* SrAu$_{2}$Ga$_{2}$Sn, (11-20) film, with a thickness of about 9 Å: HSE06 hybrid DFT workfunction 3.80 eV
* (100) LaIr$_{2}$Al$_{2}$ surface in P4/nmm, 12.8 Å thin film: MS-B86bl workfunction 3.80 eV
* (100) CrCo$_{3}$ surface in I4/mmm, 5.2 Å thin film: DFT (PBEsol) (remark: doubtful) workfunction 4.91 eV
* Hf2ZnC, (10-10) film, about 8 Å thick (on the ordered crystal's own axes), with Sn for the outermost Zn: DFT-LDA workfunction 3.89 eV
* FeB$_{2}$, (10-10) film, approx. thickness 10 Å, Co instead of the outermost Fe: DFT (PBEsol) workfunction 4.85 eV
* (11$\bar{2}$0) In$_{5}$Te$_{2}$SeS$_{2}$ surface in R$\bar{3}$m, 8.3 Å thin film: HSE06 hybrid DFT workfunction 4.30 eV
* BaPdSn$_{3}$, (100) film, approx. thickness 10 Å, Au instead of the outermost Pd: r2SCAN meta-GGA workfunction 3.72 eV
* (10$\bar{1}$0) Au$_{7}$In$_{6}$Sb$_{2}$ surface in P$\bar{3}$m1, 7.9 Å thin film: DFT (PBEsol) workfunction 4.49 eV
* Ta2Co3Cu3 in Cm, (010) surface, 5.4 Å film: HSE06 hybrid DFT workfunction 4.37 eV
* NiNb2S6 in C2/m, sheet, 2 layers: r2SCAN+rVV10 workfunction 5.82 eV
* (100) Ag$_{7}$Cu$_{2}$ surface in P$\bar{1}$, 9.6 Å thin film: r2SCAN meta-GGA (remark: doubtful: a label or description may not fit the structure that was computed) workfunction 4.08 eV
* (001) PtAg$_{2}$ surface in P2/m, 12.3 Å thin film: r2SCAN meta-GGA (remark: doubtful) workfunction 4.54 eV
* NbRh5In4 in P4/mmm, (101) surface, 11.9 Å film: WC workfunction 3.79 eV
* Zr6PdSe2, (10-10) film, about 13 Å thick (on the ordered crystal's own axes), with Hf for the outermost Zr: DFT-LDA workfunction 3.33 eV
* (11$\bar{2}$0) HfZrNb$_{2}$N$_{4}$ surface in P3m1, 7.6 Å thin film: HSEsol workfunction 3.90 eV
* (11$\bar{2}$0) Y$_{2}$Cu$_{6}$Al surface in P$\bar{3}$m1, 10.7 Å thin film: HSE06 hybrid DFT workfunction 4.10 eV
* (100) Sc$_{2}$Ru$_{3}$In surface in Cmmm, 4.4 Å thin film: r2SCAN+D3(BJ)-ATM workfunction 3.90 eV
* La4Au2Ag3 in P-3m1, (11-20) surface, 10.2 Å film: r2SCAN+SOC workfunction 3.02 eV
* (010) Ti$_{5}$In surface in Cmmm, 12.5 Å thin film: HSE12s workfunction 3.98 eV
* Ir$_{2}$CoZn, (110) film, with a thickness of about 8 Å: mBEEF workfunction 5.17 eV
* (101) Hf$_{4}$FeSi surface in P4/mcc, 8.2 Å thin film: r2SCAN+rVV10 workfunction 3.93 eV
* D022 VAl3 in I4/mmm, (100) surface, 7.5 Å film: DFT (PBEsol) workfunction 4.52 eV
* (010) Y$_{5}$ZrSb$_{6}$ surface in C2/m, 12.8 Å thin film: DFT (PBEsol) workfunction 3.69 eV
* Ti4FeNi in Cmmm, (100) surface, 8.4 Å film: HISS workfunction 3.95 eV
* (110) Ti$_{5}$Te$_{4}$ surface in I4/m, 14.3 Å thin film: DFT (PBEsol) workfunction 3.76 eV
* (100) WAl surface in P4/nmm, 13.0 Å thin film: SOGGA workfunction 4.23 eV
* (110) Sr$_{2}$InSn surface in Fm$\bar{3}$m, 11.3 Å thin film: DFT (PBEsol) workfunction 2.95 eV
* (11$\bar{2}$0) MgPt$_{2}$Zn$_{2}$Ga$_{2}$ surface in R$\bar{3}$m, 6.5 Å thin film: DFT (PBEsol) workfunction 4.45 eV
* (11$\bar{2}$0) AlB2-type TaB$_{2}$ surface, 7.7 Å thin film: DFT-LDA workfunction 5.07 eV; vs measured: TaB2 (P6/mmm): work function = 4.09 eV (298 K)
* (010) ZrPt$_{4}$Pd surface in Cmcm, 17.8 Å thin film: DFT (PBEsol) workfunction 4.78 eV
* NaCdAs in Pnma, (001) surface, 16.0 Å film: DFT-LDA workfunction 3.31 eV
* (100) V$_{7}$Mo$_{2}$ surface in C2/m, 9.0 Å thin film: r2SCAN+D3(BJ)-ATM workfunction 3.82 eV